{"compound": "aluminum nitride (AlN)", "system": "Y_Al–V_Al center, charge 0, spin 3/2, about Cs symmetry, nucleus: Al with 4 N at 1.87 to 1.89 Å, 1.87 Å from the atom with the most spin, mean of 2 alike", "method": "PBEsol on HSE06 geometries", "aluminum-27 nuclear quadrupole coupling eQV_zz/h [MHz]": -3.24, "local spin population from Voronoi analysis [electrons]": 0.002}
{"compound": "sapphire (alumina)", "system": "Rh_i defect, charge +2, spin 1/2, about Ci symmetry, nucleus: Al with 6 O at 1.80 to 2.10 Å, 2.86 Å from the atom with the most spin, mean of 2 alike", "method": "PBEsol on HSE06 geometries", "aluminum-27 nuclear quadrupole coupling eQV_zz/h [MHz]": 2.63, "local spin population from Voronoi analysis [electrons]": -0.001}